Calculated properties

a Si dangling bond (backed by two C and one O) near the interface of SiO2 on 3C-SiC(001) (0.8 Å into the 3C-SiC from interface 1) was studied in TASK (remark: one site in one model; the same calculation in HSE06 failed its lab check), where its transition level above valence band of 3C-SiC (+1/0) equals 1.53 eV.